Computed values

According to DFT (r2SCAN), cubic CmHO (F-43m, no. 216) has a nearest-neighbour distance d(Cm–H) of 2.37 Å and a nearest-neighbour distance d(Cm–O) of 2.37 Å.
According to DFT (r2SCAN), orthorhombic Sc6PdAl5 (Cmmm, no. 65) has a shortest Sc–Pd distance of 2.88 Å and a shortest Sc–Al distance of 2.90 Å.
At the r2SCAN+rVV10 level, Eu3P2S8 (R-3c) shows a shortest P–S distance of 2.05 Å and a shortest Eu–S distance of 2.89 Å.
At the DFT (r2SCAN) level, Ca4Ir3 (C2/c) shows a closest Ir–Ir contact distance of 2.47 Å and a shortest Ca–Ir distance of 2.83 Å.
At the DFT (r2SCAN) level, tetragonal Ti2FePd (P4/mmm, no. 123) shows a shortest Ti–Fe distance of 2.59 Å and a shortest Ti–Pd distance of 2.75 Å.
At the DFT (r2SCAN) level, orthorhombic SrNiIn (Pnma, no. 62) shows a shortest Ni–In distance of 2.73 Å and a shortest Sr–Ni distance of 3.10 Å.
At the DFT (r2SCAN) level, monoclinic Ti2Nb2In (C2/m, no. 12) shows a closest Nb–Nb contact distance of 2.72 Å, a shortest Ti–Nb distance of 2.86 Å and a closest In–In contact distance of 2.89 Å.
At the r2SCAN+rVV10 level, Na2TmSbTe4 (P2/m) shows a shortest Tm–Te distance of 3.05 Å, a shortest Sb–Te distance of 3.06 Å and a shortest Na–Te distance of 3.20 Å.
According to r2SCAN+U, SrNi2V2O8·2H2O (C2/m) has a shortest O–H distance of 0.97 Å, a shortest V–O distance of 1.68 Å, a shortest Ni–O distance of 2.04 Å and a shortest Sr–O distance of 2.57 Å.
According to DFT (r2SCAN), ψ-Au3In2 has a shortest Au–In distance of 2.76 Å and a closest Au–Au contact distance of 2.89 Å.
According to DFT (r2SCAN), orthorhombic BaZnSn2 (Cmcm, no. 63) has a shortest Zn–Sn distance of 2.66 Å and a shortest Ba–Sn distance of 3.65 Å.
According to DFT (r2SCAN), hexagonal CaCuP (P-6m2, no. 187) has a shortest Cu–P distance of 2.29 Å and a shortest Ca–Cu distance of 3.07 Å.
According to r2SCAN+U+rVV10, triclinic RbLiCo2Br8 (P-1, no. 2) has a shortest Co–Br distance of 2.32 Å, a shortest Li–Br distance of 2.71 Å and a shortest Rb–Br distance of 3.67 Å.
According to DFT (r2SCAN), orthorhombic Fe6GaB2 (Immm, no. 71) has a closest B–B contact distance of 1.73 Å, a shortest Fe–B distance of 2.10 Å and a shortest Fe–Ga distance of 2.42 Å.
According to DFT (r2SCAN), cubic Ba6PoO8 (Fm-3m, no. 225) has a shortest Po–O distance of 2.30 Å and a shortest Ba–O distance of 2.72 Å.
At the DFT (r2SCAN) level, Y3AuC (Pnma) shows a shortest Y–C distance of 2.47 Å and a shortest Y–Au distance of 2.94 Å.
According to r2SCAN+rVV10, monoclinic Ag3ReBr2Cl6 (C2/m, no. 12) has a shortest Re–Cl distance of 2.33 Å, a shortest Ag–Br distance of 2.61 Å and a shortest Ag–Cl distance of 2.75 Å.
According to DFT (r2SCAN), monoclinic Ti6CSe2 (C2/m, no. 12) has a shortest Ti–C distance of 2.13 Å and a shortest Ti–Se distance of 2.55 Å.
At the r2SCAN+rVV10 level, tetragonal CsLaSe4 (P4/nbm, no. 125) shows a closest Se–Se contact distance of 2.39 Å, a shortest La–Se distance of 3.11 Å and a shortest Cs–Se distance of 3.70 Å.
At the r2SCAN+rVV10 level, NaU2Se6 (Immm) shows a closest Se–Se contact distance of 2.71 Å, a shortest U–Se distance of 2.88 Å and a shortest Na–Se distance of 3.13 Å.
At the DFT (r2SCAN) level, Zr2SnSiTe2 (P-4m2) shows a shortest Sn–Si distance of 2.79 Å, a shortest Zr–Sn distance of 2.97 Å and a shortest Zr–Te distance of 3.00 Å.
According to DFT (r2SCAN), orthorhombic BaGaO(BO3) (Pccn, no. 56) has a shortest B–O distance of 1.36 Å, a shortest Ga–O distance of 1.83 Å and a shortest Ba–O distance of 2.62 Å.
At the DFT (r2SCAN) level, tetragonal VFe2Ni (P4/mmm, no. 123) shows a shortest Fe–Ni distance of 2.54 Å and a shortest V–Fe distance of 2.54 Å.
At the r2SCAN+rVV10 level, La4PdTe3 (Cmmm) shows a shortest La–Pd distance of 3.00 Å and a shortest La–Te distance of 3.18 Å.
At the DFT (r2SCAN) level, orthorhombic YMgCo2Ni2 (Imm2, no. 44) shows a closest Co–Co contact distance of 2.40 Å, a shortest Co–Ni distance of 2.48 Å, a shortest Mg–Ni distance of 2.86 Å and a shortest Y–Ni distance of 2.87 Å.
At the DFT (r2SCAN) level, rhombohedral Sc3AuN (R-3c, no. 167) shows a shortest Sc–N distance of 2.22 Å and a shortest Sc–Au distance of 2.75 Å.
According to r2SCAN+U, monoclinic CdNiGe2O6 (C2/c, no. 15) has a shortest Ge–O distance of 1.72 Å, a shortest Ni–O distance of 2.06 Å and a shortest Cd–O distance of 2.23 Å.
At the DFT (r2SCAN) level, orthorhombic LaPdZn (Pnma, no. 62) shows a shortest Pd–Zn distance of 2.69 Å and a shortest La–Pd distance of 2.96 Å.
According to r2SCAN+rVV10, In5I5Br (C2/m) has a shortest In–I distance of 3.21 Å and a shortest In–Br distance of 3.24 Å.
At the r2SCAN+U level, monoclinic Rb2KPuF6 (P21/c, no. 14) shows a shortest Pu–F distance of 2.28 Å, a shortest K–F distance of 2.59 Å and a shortest Rb–F distance of 2.80 Å.
According to DFT (r2SCAN), tetragonal Fe3Ni4Al (I4/mmm, no. 139) has a shortest Fe–Ni distance of 2.49 Å and a shortest Ni–Al distance of 2.49 Å.
According to r2SCAN+U, Sr3MnO5 (I4/mcm) has a shortest Mn–O distance of 1.77 Å and a shortest Sr–O distance of 2.47 Å.